Calculated properties

Q: What does a collision-limit estimate on PBE0-D3(BJ) give for the gas-phase reaction Ti(CF3)(OMe)3 → Ti(OMe)3 + CF3 (remark: not checked against measurements)?
A: The log10 of an upper bound on the high-pressure rate constant in s⁻¹ (200 °C) is -6.5, the log10 of an upper bound on the high-pressure rate constant in s⁻¹ (300 °C) is -1.9 and the log10 of an upper bound on the high-pressure rate constant in s⁻¹ (400 °C) is 1.4.